First-principles data

A Sb dopant on a S site (next to 3 Hf) in HfZrS4 in P-3m1, No. 164 (substituted fraction x = 1/16) was studied in PBE+D3(BJ) (remark: doubtful), where its M_tot per cell equals 0.479 μB and its maximum site-projected spin moment equals 0.101 μB.